First-principles data

| crystal | space group | method | V/N [Å³/atom] |
|---|---|---|---|
| HfVZn₂ | R-3m | r²SCAN | 15.6 |
| MgFe₄Al₂Si | P4/mmm | r²SCAN | 12.9 |